* Y3TaPt12 (P4/mmm), neutral Pt-on-Y antisite (site 2 of 2), 32-atom cell: AM05 electronic DOS in a window of about ±0.4 eV centered on the Fermi energy 0.647 states/eV per atom
* Al3AsSb2(100) surface (I-4m2), 8.5-Å-thick slab: HISS calculated direct gap Eg,dir 1.942 eV